DFT results

DFT-HSE06 gives HgGa4Sb4S [#160] a V/N of 28.4 Å^3/atom.

MACE-MPA-0 (machine-learned potential) gives CaBiAsO6 [#149] a V/N of 13.6 Å^3/atom.

DFT-r2SCAN predicts that Ca2PdNiZn [#44] (at 5 GPa) has a V/N of 18.8 Å^3/atom.

WC predicts that TaInS2 [#187] (-1.2% uniaxial strain along [0001]) has a V/N of 20.1 Å^3/atom.

PBEsol0 predicts that Mg2CdZn2Se5 [#160] has a V/N of 24.8 Å^3/atom.

SevenNet-0 (machine-learned potential) predicts that RhAg2CuAl4 [#156] has a V/N of 16.0 Å^3/atom.

DFT-PBEsol gives Sr2SnSiGe [#6] a V/N of 26.7 Å^3/atom.

MACE-MPA-0 (machine-learned potential) gives Si4S7O [P1] a V/N of 22.2 Å^3/atom.